Crystal  Symmetry  Functional  Volume [Å³ per atom]
Ta3Nb4Au2  C2/m  DFT-r2SCAN  17.8
Ge$_5$La$_5$Pd$_2$  C2/m  DFT-r2SCAN  25.4
Ba2AlSbTe5  Cmc21  r²SCAN+rVV10  35.5
CuKPdS$_5$  P2$_1$/m  DFT-r2SCAN  21.4
NaCuZrSe2S  C2/m  DFT-r2SCAN  21.3
GeNb$_2$  I4/mcm  DFT-r2SCAN  17.0
IrMnTiZr  F$\bar{4}$3m  DFT-r2SCAN  15.5
HoSe$_4$TbTl$_2$  P2/m  r²SCAN+rVV10  28.4
ordered Zr$_{0.5}$Ti$_{0.5}$Ni  Amm2  DFT-r2SCAN  15.1
Cl$_{12}$Cu$_5$Sb  C2/m  r²SCAN+rVV10  22.0
Al$_4$Ir$_2$NiY  R$\bar{3}$m  DFT-r2SCAN  16.1
Hf$_3$Pd$_2$Pt  P2$_1$/m  DFT-r2SCAN  18.5